Calculated properties

GGA-PBEsol run on Zn6GeO8 [Fm-3m] finished: hole effective mass m_h* harmonically averaged over directions = 0.832 m₀, Hill-averaged shear modulus G_H = 61.73 GPa, Young's modulus (Voigt–Reuss–Hill average) = 164.7 GPa, second-order elastic constant C11 = 227.9 GPa, second-order elastic constant C12 = 133.9 GPa, second-order elastic constant C44 = 74.06 GPa